gaseous B(NH3)⁻, in loosely held pieces, anion of: ammineboron / ωB97M-V//ωB97X-D3(BJ) / GS spin multiplicity: 1
gaseous Cl2, name: chlorine / ωB97M-V//ωB97X-D3(BJ) / GS spin multiplicity: 1
gaseous Se2⁺, cation of: diselenium / ωB97M-V//ωB97X-D3(BJ) / GS spin multiplicity: 2
gaseous YCl / ωB97M-V//PBE0-D3(BJ) / multiplicity of the most stable spin state: 1
gaseous Si(SiH3)⁺, cation of: (silyl)silicon / ωB97M-V//ωB97X-D3(BJ) / GS spin multiplicity: 1
gaseous Ru(cyclo[CH2CHCHCHCHCH])(CO)3 / ωB97M-V//ωB97X-D3(BJ) / GS spin multiplicity: 2
gaseous Cr(acac)3⁺, cation of: tris(acetylacetonato)chromium / ωB97M-V//ωB97X-D3(BJ) (remark: a ground state's spin is unsure; spin-contaminated) / GS spin multiplicity: 3
gaseous Ru(CO)(NH3)⁻, anion of: ammine(carbonyl)ruthenium / ωB97M-V//ωB97X-D3(BJ) / GS spin multiplicity: 2
gaseous BCl / ωB97M-V//PBE0-D3(BJ) / multiplicity of the most stable spin state: 1
gaseous FeF2(CO)3, name: tricarbonyldifluoroiron / ωB97M-V//ωB97X-D3(BJ) / GS spin multiplicity: 5
gaseous IrMe(CO)3, name: tricarbonyl(methyl)iridium / ωB97M-V//ωB97X-D3(BJ) / GS spin multiplicity: 1
gaseous RuO(OH)2⁺, cation of: dihydroxooxoruthenium / ωB97M-V//ωB97X-D3(BJ) / GS spin multiplicity: 2
gaseous Ru(tBu-amd)2(CO)2, tBu-amd: N,N'-di-tert-butylacetamidinato / ωB97M-V//PBE0-D3(BJ) / multiplicity of the most stable spin state: 1
gaseous TiCl2(OEt)⁺, cation of: dichloro(ethoxo)titanium / ωB97M-V//ωB97X-D3(BJ) / GS spin multiplicity: 1
gaseous Ru(Me-amd)(CO)⁻, anion of: carbonyl(N,N'-dimethylacetamidinato)ruthenium / ωB97M-V//ωB97X-D3(BJ) / GS spin multiplicity: 3
gaseous MoBr3I / ωB97M-V//ωB97X-D3(BJ) / GS spin multiplicity: 3